Meep, on r2SCAN predicts that Ag4CdIn [F-43m] has a wire-grid polarizer extinction ratio at 365 nm of 16.1 dB and a TM transmittance of the wire-grid polarizer at 365 nm of 64 %. Meep, on r2SCAN gives Er4BSe3 [No. 65] a wire-grid polarizer extinction ratio at 365 nm of 11.6 dB and a TM transmittance of the wire-grid polarizer at 365 nm of 75 %.